Calculated properties

At the HSE06-D3(BJ)//r2SCAN+rVV10 with a ωB97M-V cluster correction level, the etch step (*Si)2(*SiCl)SiCl + H(g) → (*Si)(*SiCl)SiHCl + *Si• (H• breaking the Si-Si back bond) on Si(100) 2×1 with both atoms of every dimer bearing one Cl (in-plane supercell area: 1.18 nm2) (remark: not checked against measurements) shows an adsorption energy before reaction (negative if bound) of 0.00 eV and a reaction energy (from the separated reactants to the product) of -0.87 eV.
At the rev-vdW-DF2//r2SCAN+rVV10 level, the reaction O-H* + SnCl4 → O-SnCl3* + HCl (first ligand exchange) on α-cristobalite SiO2(101) with 4.9 single silanols per nm² (1.63 nm² cell) (remark: not checked against measurements) shows an adsorption energy before reaction (negative if bound) of -0.55 eV, a reaction energy (from the separated reactants to the separated products) of 0.37 eV, a reaction energy (from the separated reactants to the separated products, at the best site found) of 0.28 eV, a reaction energy (from the separated reactants to the adsorbed products, before desorption) of -0.01 eV and a desorption energy of the gaseous product of 0.38 eV.
At the RPBE//r2SCAN+rVV10 level, the ligand transfer F* + CH3COCl → Cl* + CH3COF, which hands Cl to a top Al atom (originally bonded to 3 O and 3 F) on fluorinated α-Al2O3 (0001) surface with an F coverage of 15.3 nm⁻² (in-plane supercell area: 1.37 nm2) (remark: not checked against measurements) shows an adsorption energy before reaction (negative if bound) of 0.14 eV and a reaction energy (from the separated reactants to the separated products, in the surface's lowest form found) of 1.18 eV.
According to rev-vdW-DF2//r2SCAN+rVV10, the reaction Sb(CH3)3(g) → Sb(CH3)2* + CH3* (dissociative adsorption; Sb(CH3)2 goes to the P atom and CH3 to the In atom) at two bonded surface atoms (bare In and bare P) on bare A face of InP(111) reconstructed with 2×2 periodicity (1.80 nm² simulation cell) (remark: not checked against measurements) has an adsorption energy before reaction (negative if bound) of -0.61 eV, a reaction energy (from the separated reactants to the product) of 0.03 eV and a reaction energy (from the separated reactants to the product, at the best site found) of -0.56 eV.
According to rev-vdW-DF2//r2SCAN+rVV10, the reaction MoF6 → MoF5* + F* (dissociative adsorption) on m-HfO2(-111) (clean) (1.31 nm² simulation cell) (remark: not checked against measurements) has an adsorption energy before reaction (negative if bound) of -2.12 eV.
According to HSE06-D3(BJ)//r2SCAN+rVV10 with a ωB97M-V cluster correction, the etch step Cl(g) → Cl (on the site's own Si), with the surface's Ge-Si parted (the first reaction of Cl• near the Si-Si back bond of (*Ge)(*Si)SiCl2; once the site has reacted with 1 Cl2) on Cl-terminated Si0.5Ge0.5(100)-(2×1) surface with one Cl per dimer atom (in-plane supercell area: 1.22 nm2) (remark: not checked against measurements; includes the strain of a crowded layer; one random arrangement of the alloy; without the halogen atom's spin-orbit coupling) has an adsorption energy before reaction (negative if bound) of -0.24 eV and a reaction energy (from the separated reactants to the product) of -2.41 eV.
At the r2SCAN+rVV10 level, the reaction N-H* + Zr(MeCp)2Me(OMe) → N-Zr(MeCp)2(OMe)* + CH4 (first ligand exchange) on β-Si3N4(0001) surface with 6.0 NH2/nm² and 6.0 NH/nm² (computational cell spanning 1.50 nm^2) (remark: not checked against measurements) shows an adsorption energy before reaction (negative if bound) of -0.79 eV, a reaction energy (from the separated reactants to the separated products) of -1.13 eV, a reaction energy (from the separated reactants to the separated products, at the best site found) of -1.43 eV, a reaction energy (from the separated reactants to the adsorbed products, before desorption) of -1.30 eV and a desorption energy of the gaseous product of 0.18 eV.
According to rev-vdW-DF2//r2SCAN+rVV10, the etch step *LaBr2 + HBr(g) → *LaBr2-Br + H (on 1 O), where Br is shared with La (HBr splitting its H-Br bond; once the site has reacted with 2 HBr) on unpassivated hexagonal La2O3(0001) (lateral cell size: 1.20 nm²) (remark: not checked against measurements) has an adsorption energy before reaction (negative if bound) of -0.33 eV and a reaction energy (from the separated reactants to the product) of -2.03 eV.
At the r2SCAN+rVV10 level, the reaction Ga(C2H5)3(g) → Ga(C2H5)2* + C2H5* (dissociative adsorption; Ga(C2H5)2 goes to the As atom and C2H5 to the Ga atom) at two bonded surface atoms (bare Ga and bare As) on clean GaAs(111)A-2×2 (1.66 nm² cell) (remark: not checked against measurements) shows an adsorption energy before reaction (negative if bound) of -0.89 eV and a reaction energy (from the separated reactants to the product) of -1.57 eV.
At the RPBE//r2SCAN+rVV10 level, the etch step NF3(g) → 2 F (each on 1 Ti) + NF (on 1 O), with the surface's Ti-O parted (NF3 breaking its N-F bond) on clean TiO2(110) (rutile) (in-plane supercell area: 1.15 nm2) (remark: not checked against measurements; sensitive to the slab's thickness) shows an adsorption energy before reaction (negative if bound) of 0.27 eV and a reaction energy (from the separated reactants to the product) of -3.11 eV.
According to ωB97M-V//r2SCAN+rVV10, the reaction OH* + MeOH → OMe* + H2O (surface group's replacement) on hydroxylated bixbyite In2O3(111), with 3.4 bridging OH per nm² (1.78 nm² cell) (remark: not checked against measurements) has an adsorption energy before reaction (negative if bound) of -1.14 eV, a reaction energy (from the separated reactants to the separated products) of -0.06 eV, a reaction energy (from the separated reactants to the adsorbed products, before desorption) of -0.81 eV and a desorption energy of the gaseous product of 0.75 eV.
At the rev-vdW-DF2//r2SCAN+rVV10 level, the reaction N2H4(g) + H* → N2H3* + H2(g) (exchange with a surface group; the molecule's H atom bonds to the surface group's H atom, and the rest of the molecule stays on the surface) at a surface Al atom on otherwise bare AlN(11-20) surface (computational cell spanning 1.07 nm^2) (remark: not checked against measurements) shows an adsorption energy before reaction (negative if bound) of -2.35 eV, a reaction energy (from the separated reactants to the separated products) of -1.43 eV, a reaction energy (from the separated reactants to the adsorbed products, before desorption) of -1.60 eV and a desorption energy of the gaseous product of 0.16 eV.
At the HSE06-D3(BJ)//r2SCAN+rVV10 level, the reaction Ga(C2H5)3(g) → Ga(C2H5)2* + C2H5* (dissociative adsorption; Ga(C2H5)2 goes to the As atom and C2H5 to the In atom) at a threefold atom at the trench's edge and the dimer atom that it bears (bare In and bare As) on clean (001) surface of InAs in the β2(2×4) structure (2.96 nm² simulation cell) (remark: not checked against measurements) shows an adsorption energy before reaction (negative if bound) of -1.19 eV and a reaction energy (from the separated reactants to the product) of -1.65 eV.
According to RPBE//r2SCAN+rVV10, the reaction C2H4(g) → C2H4* (addition to dangling bonds; one C atom bonds to each site) at two top atoms that face each other across a trough (bare Ge and bare Ge) on otherwise H-covered Ge(110) (1.36 nm² cell) (remark: not checked against measurements) has an adsorption energy before reaction (negative if bound) of 0.06 eV and a reaction energy (from the separated reactants to the product) of -1.35 eV.
According to RPBE//r2SCAN+rVV10, the ligand transfer F* + BCl3 → Cl* + BFCl2, which hands Cl to a top Al atom (originally bonded to 5 F; already with 2 Cl in place of as many F) on (01-12) surface of α-AlF3 at its pentacoordinate site (in-plane supercell area: 1.92 nm2) (remark: not checked against measurements) has an adsorption energy before reaction (negative if bound) of 0.13 eV.
At the ωB97M-V//r2SCAN+rVV10 level, the ligand transfer F* + AlH(CH3)2 → H* + AlF(CH3)2, which hands H to a top Li atom (originally bonded to 5 F) on LiF(100) (in-plane supercell area: 1.18 nm2) (remark: not checked against measurements) shows an adsorption energy before reaction (negative if bound) of -1.28 eV.
According to rev-vdW-DF2//r2SCAN+rVV10, the reaction SiH4(g) → SiH3* + H* (dissociative adsorption; SiH3 goes to the Ga atom and H to the Sb atom) at two bonded surface atoms (bare Ga and bare Sb) on adsorbate-free GaSb(110) (1.58 nm² simulation cell) (remark: not checked against measurements) has an adsorption energy before reaction (negative if bound) of -0.27 eV, a reaction energy (from the separated reactants to the product) of 0.27 eV and a reaction energy (from the separated reactants to the product, at the best site found) of -0.32 eV.
According to RPBE//r2SCAN+rVV10, the reaction GaCl3(g) → GaCl2* + Cl* (dissociative adsorption; GaCl2 goes to the N atom and Cl to the In atom) at two bonded surface atoms (bare In and bare N) on adsorbate-free InN(10-10) (1.61 nm² simulation cell) (remark: not checked against measurements) has an adsorption energy before reaction (negative if bound) of -2.13 eV and a reaction energy (from the separated reactants to the product, at the best site found) of 0.36 eV.
According to r2SCAN+rVV10, the ligand transfer F* + BCl3 → Cl* + BFCl2, which hands Cl to a top La atom (originally bonded to 9 F; already with 2 Cl in place of as many F) on LaF3(0001) (in-plane supercell area: 1.33 nm2) (remark: not checked against measurements; other bonds change too) has an adsorption energy before reaction (negative if bound) of -1.23 eV, a reaction energy (from the separated reactants to the separated products) of -0.72 eV, a reaction energy (from the separated reactants to the adsorbed products, before desorption) of -1.16 eV and a desorption energy of the gaseous product of 0.44 eV.
According to RPBE//r2SCAN+rVV10, the reaction As(CH3)3(g) → As(CH3)2* + CH3* (dissociative adsorption; As(CH3)2 goes to the P atom and CH3 to the Ga atom) at two bonded surface atoms (bare Ga and bare P) on clean GaP(110) slab (computational cell spanning 1.25 nm^2) (remark: not checked against measurements) has an adsorption energy before reaction (negative if bound) of -0.26 eV and a reaction energy (from the separated reactants to the product) of -0.03 eV.
At the r2SCAN+rVV10 level, the reaction H(g) + NH2* → NH* + H2(g) (abstraction by a radical) at a surface C atom on diamond (111) (H-terminated apart from the reacting site) (adjacent C-H group, surface supercell of 0.88 nm²) (remark: not checked against measurements) shows an adsorption energy before reaction (negative if bound) of -0.14 eV, a reaction energy (from the separated reactants to the separated products) of -0.31 eV, a reaction energy (from the separated reactants to the adsorbed products, before desorption) of -0.37 eV and a desorption energy of the gaseous product of 0.06 eV.
According to RPBE//r2SCAN+rVV10, the reaction SiCl4 → SiCl3* + Cl* (dissociative adsorption) on bare wurtzite ZnO(10-10) (computational cell spanning 1.34 nm^2) (remark: not checked against measurements) has an adsorption energy before reaction (negative if bound) of 0.33 eV, a reaction energy (from the separated reactants to the product) of -1.16 eV and a reaction energy (from the separated reactants to the product, at the best site found) of -1.28 eV.
At the RPBE//r2SCAN+rVV10 level, the reaction H2O(g) + CH3* → OH* + CH4(g) (exchange with a surface group; the molecule's H atom bonds to the surface group's C atom, and the rest of the molecule stays on the surface) at a surface Ga atom on (0001) surface of GaN, hydrogen-terminated away from the reaction site (H coverage of 3/4 monolayer, adjacent Ga-H group, surface supercell of 1.05 nm²) (remark: not checked against measurements) shows an adsorption energy before reaction (negative if bound) of -0.68 eV, a reaction energy (from the separated reactants to the separated products) of -0.61 eV, a reaction energy (from the separated reactants to the adsorbed products, before desorption) of -0.40 eV and a desorption energy of the gaseous product of -0.21 eV.
According to ωB97M-V//r2SCAN+rVV10, the reaction O-H* + AlMe2(OiPr) → O-AlMe(OiPr)* + CH4 (first ligand exchange) on hydroxylated monoclinic ZrO2(-111), with 2.3 terminal OH, 2.3 bridging OH and 2.3 H2O per nm² (1.33 nm² cell) (remark: not checked against measurements; other bonds change too) has an adsorption energy before reaction (negative if bound) of -2.57 eV.